Simulation summary

crystal	symmetry	case	theory	result
tetragonal Cs4TlSbCl12(110) slab	I41/amd	a half-occupied layer of Cl termination above 2 Cl, 2 Cs, TlSbCl4, 2 Cs, 2 Cl and 4 Cl	r2SCAN+rVV10	outer atoms move out from slab middle (Cl) -0.03 Å
tetragonal NbSiP(100) slab	P4/nmm	NbSiP termination above NbSiP	r²SCAN	outer atoms move out from slab middle (Nb) -0.17 Å; outer atoms move out from slab middle (Si) 0.07 Å; outer atoms move out from slab middle (P) -0.24 Å